Calculated properties

PBE0-D3(BJ)//ωB97X-D3(BJ) gives the gas-phase ion-pair formation e⁻ + TiF4(NMe3) → TiF4⁻ + NMe3⁺ + e⁻ (remark: not checked against measurements) a thermodynamic energy threshold E_thr at 0 K of 6.89 eV. rev-vdW-DF2 predicts that Ru(dmbd)(CO)3 adsorbed on Ru(0001) precovered with 10.1 H per nm² (1.59 nm² cell, dmbd: 2,3-dimethylbutadiene) (remark: the search may have missed a lower arrangement of the layer) has a Bader net charge Q_ads of -0.82 e, a work function change upon adsorption, ΔΦ of -0.39 eV and a highest harmonic wavenumber of the adsorbate of 3141 1/cm. HSE06 gives Oᵢ in α-aluminum oxide (R3̄c, no. 167) (net spin moment: 1 μB for charge +1, 0 μB for charge 0) (remark: such energies were too low in their lab check) a vertical PL energy, conduction band electron captured by the defect at q = +1 of 5.07 eV and a vertical optical transition energy for hole ionization at q = +1 of 3.04 eV. r²SCAN gives a-InGaZnO₄ (cooled at 270 K/ps) with interstitial O (at a site where it rests at charge 0 as a peroxide ion, with O bonded to In at 2.17 Å, In at 2.23 Å, In at 2.24 Å, and O bonded to Ga at 1.90 Å, In at 2.25 Å) (remark: a learned potential made the glass; not checked against measurements, and a related check on crystals missed; one site in one model) a transition level (2−/0) above E_v of 0.38 eV. rev-vdW-DF2//r2SCAN+rVV10 gives AlCl₃/hydroxylated m-ZrO₂(001), bridging OH density 7.5 nm⁻² (not dissociated, surface concentration 0.93E14 cm-2) (remark: not checked against measurements) a ΔE_ads relative to ½ Al₂Cl₆(g) of -1.78 eV. ωB97M-V//ωB97X-D3(BJ) gives the gas-phase dissociation In(NMe3)⁻ → In⁻ + NMe3 (remark: not checked against measurements; an atom's spin-orbit lowering may be too small; more diffuse functions might bind the anion more; the ion is at best metastable; a dipole-bound anion wouldn't show in this basis) a D(0 K) of 0.08 eV. HSE06//r2SCAN+rVV10 predicts that hydroxylated monoclinic HfO2(-111), with 2.3 terminal OH and 2.3 bridging OH per nm² (1.31 nm² cell) has an E_VBM − E_vac of the slab of -7.74 eV and an absolute conduction band edge energy of the slab (vacuum scale) of -1.76 eV. rev-vdW-DF2 on r2SCAN+rVV10 geometries predicts that Ga/1H-MoSe₂ free-standing monolayer with a four-Se vacancy cluster made of two adjacent empty columns (one Ga atom) (remark: the same calculation in r2SCAN+rVV10 missed its lab check) has a maximum binding energy over all sites, relative to the free atom (positive = bound) of 2.97 eV, a saddle-point energy for passing through, measured from the free-atom limit of -2.82 eV, an energy of the lowest-energy site referenced to the adatom on the pristine sheet of -1.85 eV and an energy change from an adatom on the pristine sheet to the transition state for crossing the sheet of -1.70 eV. r2SCAN+rVV10 gives wurtzite Al₀.₈₃Sc₀.₁₇N containing 16.7 at.% gallium relative to total cations (no applied stress, one SQS realization with cell contents Al₃₂Sc₈Ga₈N₄₈) a longitudinal wave velocity along the c axis at constant electric displacement of 9.30 km/s. r2SCAN+rVV10 gives the Ir(111)/double-layer graphene coincidence interface containing N (one solute per 0.83 nm² of interface, 13:16 surface-cell match, rotation angle 13.9°, graphene under -0.5% and -0.5% in-plane strain) (remark: not checked against measurements; an idealized interface, with no sites tried inside the graphene) a free-surface segregation energy from an interstitial site in bulk Ir (negative if bound) (solute on the graphene fracture surface) of 1.59 eV. ωB97M-V//r2SCAN+rVV10 gives W(CO)6 adsorbed on a full inhibitor layer of (dimethylamino)trimethylsilane (bound by SiMe3(NMe2) + H* → SiC3H9* + C2H7N; 2.8 per nm²), less one molecule per cell, on amorphous SiO₂ surface with an OH density of 4.1 nm⁻² (1.45 nm² supercell) (remark: not checked against measurements; one patch of a glass that a learned potential made; the slab has a lower form) an energy of molecular adsorption, with negative values meaning bound of -0.67 eV. RPBE on rescaled r2SCAN geometries gives a freestanding [110]-oriented nanowire, 0.47 nm in diameter, of nickel monoaluminide (Pm3̄m, no. 221) (6 atoms/cell, cell formula Al₃Ni₃) (remark: not checked against measurements) an energy per atom relative to the bulk crystal at 0 K of 1.325 eV atom⁻¹ and an effective surface energy γ_eff at 0 K (excess energy per nominal area) of 2.05 J/m^2. LAK on r2SCAN geometries gives an O atom (bonded to 2 In and 1 Ga; to 1 In and 2 Ga without the defect; 1.98 Å from the defect) at an O vacancy (charge +2; the missing O was bonded to 1 In and 2 Ga; nearest metals In at 1.8 Å, Ga at 1.9 Å, Ga at 2.2 Å, Ga at 3.5 Å and Zn at 3.7 Å) in amorphous indium gallium zinc oxide with an atomic ratio of In:Ga:Zn = 1:2:1 (remark: such values missed their lab check; a learned potential made the glass; includes a lasting rearrangement of the glass) an electric quadrupole coupling constant C_Q of the O-17 nucleus of 5.80 MHz. GGA-PBEsol predicts that the 4-formula-unit SrTiO₃ perovskite supercell with 1 Zr substituted for Ti ((110) film, +2% biaxial strain, space group P1, pseudocubic axes with a ≤ b, single domain, T = 0 K, constant strain) (remark: the same calculation in r2SCAN+rVV10 missed its lab check; for one orientation of the dopants; seems to include a switch that may be irreversible; the cell is polar, so this may be a frozen ferroelectric's response; omits the quantum motion that keeps real SrTiO3 non-polar) has a ΔD/(ε_0 ΔE) normal to the film between E = ±1 MV/cm of 155, an out-of-plane ΔP at 1 MV/cm (stiffer polarity) of 6.96 μC cm⁻² and an electrostatic energy density stored at 1 MV/cm in the dielectrically stiffer direction along the film normal of 3.45 J/cm³. B2GP-PLYP-D3(BJ)//ωB97X-D3(BJ) gives the gas-phase negative-ion formation process LuI + e⁻ → I⁻ + Lu (remark: not checked against measurements; an atom's spin-orbit lowering may be too small) a thermodynamic energy threshold E_thr at 0 K of 1.31 eV. LAK ΔSCF on r2SCAN geometries gives a Ga atom (neighbours O at 1.88, 1.93, 1.93 and 2.14 Å; H at 1.55 Å; nearest metal Ga at 2.88 Å; 1.55 Å from the defect) at an O vacancy holding one H (charge -1; as H on metal; the missing O was bonded to 3 Ga; nearest metals Ga at 1.6 Å, Ga at 1.8 Å, Ga at 2.1 Å, Ga at 3.4 Å and Ga at 3.4 Å) in non-crystalline Ga-Zn oxide of metal composition Ga:Zn = 5:1 (remark: not checked against measurements; a learned potential made the glass; metals trap two of the electrons, and in HSE06 such forms are almost never as stable as charge +1; without the cell's charged background, about 0.2 eV higher per unit of positive charge) a gallium 2p core-level binding energy minus its mean value in the film without defects of -0.77 eV.